- the gas-phase protolysis Si(OCH3)4 + PH3 → CH3OSi(OCH3)(PH2)OCH3 + CH3OH: ωB97M-V//ωB97X-D3(BJ) Eckart tunneling factor at the highest transition state (100 °C) 1.1, Eckart tunneling factor at the highest transition state (200 °C) 1.1, Eckart tunneling factor at the highest transition state (300 °C) 1, Eckart tunneling factor at the highest transition state (400 °C) 1
- elementary step Ni(CH3)Cl(ads) + H(ads) → NiCl(ads) + CH4(ads) on the Al-terminated (10-11) surface of Ni2Al3: r2SCAN+rVV10//rev-vdW-DF2 (remark: this method puts whole depositions too far uphill) reaction energy (each species adsorbed separately) 0.25 eV
- gaseous SbCl2(NCO), name: dichloro(isocyanato)antimony: binary-encounter-Bethe (BEB) theory on G0W0 levels//ωB97X-D3(BJ) (remark: not checked against measurements) electron-impact ionization rate coefficient (Maxwellian electrons, kT = 2 eV) 2.6e-16 m³/s, electron-impact ionization rate coefficient (Maxwellian electrons, kT = 3 eV) 2.6e-15 m³/s, electron-impact ionization rate coefficient (Maxwellian electrons, kT = 5 eV) 1.9e-14 m³/s, electron-impact ionization rate coefficient (Maxwellian electrons, kT = 10 eV) 1e-13 m³/s
- hafnon (hafnium silicate), vacant Si site (Va_{Si}), charge +2, spin 2, about Cs symmetry, nucleus: Si with 5 O at 1.65 to 1.86 Å, part of the defect, 3.28 Å from the atom with the most spin: HSE06 (remark: a lower, rearranged state exists; the state is in doubt) net spin on the atom (in its Voronoi cell) -0.025 electrons, net s spin on the atom (in its PAW sphere) -0.005 electrons, net p spin on the atom (in its PAW sphere) -0.014 electrons, net d spin on the atom (in its PAW sphere) -0.007 electrons